Crystal, Symmetry, Theory, Energy of formation [eV per atom]
Ti2FeIr2CuAl2, P-4m2, r2SCAN meta-GGA, -0.76
MgZr4Pd5, P4/mmm, r2SCAN meta-GGA, -0.61